DFT results

## amorphous SiO2 with 4.1 OH per nm², etch step (*O)3SiF + HCl(g) → (*O)2SiClF + *OH (HCl breaking the Si-O back bond), at a site where one Si atom starts bonded to F at 1.58, O at 1.60, O at 1.61, O at 1.63 Å, 1.45 nm² cell
r2SCAN+rVV10 results
remark: one patch of a glass that a learned potential made; one site of one small amorphous model; the reference surface relaxed to a lower form; the surface is metastable, as it has a lower form
r(Si–Cl) for the newly formed bond, product: 2.02 angstrom
r(O–H) for the newly formed bond, product: 0.97 angstrom

## Cl/Si(100)-(2×1) with Cl-Si-Si-Cl dimers, etch step (*O)(*Si)(*SiCl)SiCl + HCl(g) → (*O)(*SiCl)SiCl2 + *SiH (HCl breaking the Si-Si back bond; O inserted in one of its back bonds), 1.18 nm² cell
r2SCAN+rVV10 results
length of the new silicon–chlorine bond in the reaction product: 2.03 angstrom
length of the new silicon–hydrogen bond in the reaction product: 1.47 angstrom